1. β-germanium(IV) nitride in P6_3/m: LDA (remark: doubtful) formation energy from the elements -0.33 eV per atom; vs experiment: Ge3N4 (phase not stated): formation enthalpy -65.3 kJ/mol (298 K)
2. RbAuI3 in C2/m: PBEsol+D3(BJ) (remark: doubtful: it includes the strain energy of another functional's geometry) formation energy from the elements -0.95 eV per atom
3. InGa4Sb5 in R3m: PBEsol formation energy from the elements -0.10 eV per atom
4. HfSnN2Cl2, sheet: BLYP formation energy from the elements -0.94 eV per atom
5. TaMoTe4, atomically thin sheet: WC formation energy from the elements -0.19 eV per atom
6. BiSbSe3 in R3m: LDA (remark: doubtful: it includes the strain energy of another functional's geometry) formation energy from the elements -0.30 eV per atom
7. Pt4Tl2Bi3I3 in Cm: PBE (remark: doubtful: it includes the strain energy of another functional's geometry) formation energy from the elements -0.26 eV per atom
8. Sr3CaPd4In2 in P1: SevenNet-0 (machine-learned potential) formation energy from the elements -0.68 eV per atom
9. Cu2AlBSe4 in I-4: LDA formation energy from the elements -0.37 eV per atom
10. Pb4TeSe3 in Pm-3m: PBE formation energy from the elements -0.50 eV per atom
11. Cs2LiCl3 in Cmcm: PET-OMAD-S (machine-learned potential) formation energy from the elements -1.96 eV per atom
12. V2CoNiSiGe in I212121: RPBE (remark: doubtful: it includes the strain energy of another functional's geometry) formation energy from the elements -0.33 eV per atom
13. Pd2HgTe3 in P-3m1: PET-OMat-S (machine-learned potential) formation energy from the elements -0.34 eV per atom
14. dizinc stannate in Pbam: PBEsol formation energy from the elements -1.55 eV per atom
15. D022 TiAl3 in I4/mmm: r²SCAN (remark: doubtful: it includes the strain energy of another functional's geometry) formation energy from the elements -0.44 eV per atom; vs experiment: formation enthalpy -146.4 kJ/mol, or -0.3793 eV/atom (DO22, 298 K)
16. MoReS3Se in Pm, atomically thin sheet, layer number N = 1: rev-vdW-DF2 (remark: doubtful: it includes the strain energy of another functional's geometry) formation energy from the elements -0.56 eV per atom